Computed values

With HSE06 on r2SCAN geometries, we obtain for a Zn atom (bonded to 4 O; 3.18 Å from the defect) at an O vacancy holding one H (charge -1; as H on metal; the missing O was bonded to 1 Ga and 3 Zn; nearest metals Ga at 1.7 Å, Zn at 1.8 Å, Zn at 2.1 Å, Ga at 3.7 Å and In at 3.7 Å) in amorphous InGaZnO4 of low density (4.75 g/cm³) (remark: such values missed their lab check; a learned potential made the glass; it may ionize in a larger cell; metals trap two of the electrons, and in HSE06 such forms are almost never as stable as charge +1) a zinc-67 quadrupolar coupling C_Q of 28.5 MHz.